Calculated properties

Within r²SCAN+rVV10 and r²SCAN, BiSbTeSe2 (space group No. 160) is found to have a strongest infrared line of 75 cm-1, a strongest infrared line's intensity of 2735 km/mol, a total infrared intensity of 3029 km/mol and a highest polar longitudinal frequency of 189 cm-1.
Sr4Hf3IrO12 (space group No. 2) was studied in PBEsol+U (remark: without LO-TO splitting), where its highest zone-center phonon frequency equals 815 cm-1.
Within HSE06+SOC, electron carriers in CaTi(BO3)2 (space group No. 148) (remark: The electrons are so heavy that they may hop rather than move in bands, which the calculation assumes) is found to have a Seebeck coefficient at 900 K (doping 1e+18 per cm³) of -896 μV/K, a Seebeck coefficient at 900 K (doping 1e+19 per cm³) of -698 μV/K, a Seebeck coefficient at 900 K (doping 1e+20 per cm³) of -500 μV/K and a Seebeck coefficient at 900 K (doping 1e+21 per cm³) of -301 μV/K.
Within r2SCAN, silver tetrafluoroaurate (AgAuF4) (space group No. 70) is found to have an electronic permittivity of 3.47, an ionic permittivity of 2.78, a refractive index of 1.86, a birefringence of 0.388, a reflectance below the gap of 0.091 and an electronic polarisability of 9.72 Å³ per formula unit.
MnCo5Al4 (space group No. 123) was studied in PBEsol, where its electron phonon coupling lambda (carriers by spin, minority) equals 0.041 and its transport electron phonon coupling (carriers by spin, minority) equals 0.045.
Mn2SiO3(OH)2·H2O (space group No. 29) was studied in r²SCAN+U+rVV10 and HSE06 (remark: signs depend on the cell's orientation), where its piezoelectric strain coefficient (d15) equals 5.0 pC/N, its piezoelectric strain coefficient (d24) equals 2.9 pC/N, its piezoelectric strain coefficient (d31) equals 2.0 pC/N, its piezoelectric strain coefficient (d32) equals 1.5 pC/N and its piezoelectric strain coefficient (d33) equals 0.4 pC/N.
Within r²SCAN+SOC, electron carriers in Ge7Si9 (space group No. 1) (remark: The undoped crystal's own electrons and holes change the coefficient by 10 μV/K or more up to 10¹⁸ per cm³ at 600 K and up to 10¹⁹ at 900 K, and the second set's often at heavier doping and lower temperature too. Those values hang on the gap, and on giving electrons and holes the same relaxation time. r2SCAN usually makes a gap too narrow. HSE06 gives these bands a gap of 1.00 eV) is found to have a Seebeck coefficient at 300 K (doping 1e+18 per cm³) of -516 μV/K, a Seebeck coefficient at 300 K (doping 1e+19 per cm³) of -320 μV/K, a Seebeck coefficient at 300 K (doping 1e+20 per cm³) of -139 μV/K and a Seebeck coefficient at 300 K (doping 1e+21 per cm³) of -38 μV/K.
2H-tungsten(IV) sulfide (space group No. 194) was studied in r²SCAN+rVV10, where its rms displacement at 298 K (W, c) equals 0.080 Å, its rms displacement at 298 K (W, perpendicular to c) equals 0.056 Å, its rms displacement at 298 K (S, c) equals 0.084 Å and its rms displacement at 298 K (S, perpendicular to c) equals 0.070 Å.
Within r²SCAN+rVV10 and r²SCAN, Ag3NbTe2S2 (space group Cmm2) (remark: signs depend on the cell's orientation) is found to have a piezoelectric stress coefficient (e15) of 0.07 C/m², a piezoelectric stress coefficient (e24) of -0.09 C/m², a piezoelectric stress coefficient (e31) of -0.01 C/m², a piezoelectric stress coefficient (e32) of -0.08 C/m² and a piezoelectric stress coefficient (e33) of -0.03 C/m².
GdSnO (space group No. 129) was studied in PBEsol, where its resistivity at 300 K (a) equals 18 μΩ cm and its resistivity at 300 K (c) equals 180 μΩ cm.
Within r²SCAN+SOC, Ca2MgBiSb (space group No. 36) (remark: The undoped crystal's own electrons and holes change the coefficient by 10 μV/K or more up to 10¹⁹ per cm³ at 600 K and up to 10¹⁹ at 900 K, and the second set's often at heavier doping and lower temperature too. Those values hang on the gap, and on giving electrons and holes the same relaxation time. r2SCAN usually makes a gap too narrow. HSE06 gives these bands a gap of 0.35 eV) is found to have a undoped conductivity over relaxation time (a, 300 K) of 0.010 ×10¹⁸ per Ω m s, a undoped conductivity over relaxation time (a, 600 K) of 0.32 ×10¹⁸ per Ω m s, a undoped conductivity over relaxation time (a, 900 K) of 1.3 ×10¹⁸ per Ω m s, a undoped conductivity over relaxation time (b, 300 K) of 0.0051 ×10¹⁸ per Ω m s, a undoped conductivity over relaxation time (b, 600 K) of 0.15 ×10¹⁸ per Ω m s and a undoped conductivity over relaxation time (b, 900 K) of 0.58 ×10¹⁸ per Ω m s.
Within r2SCAN, pyrochlore neodymium ruthenate is found to have a mean on site force constant (Nd) of 212 N/m, a mean on site force constant (Ru) of 396 N/m and a mean on site force constant (O) of 183 N/m.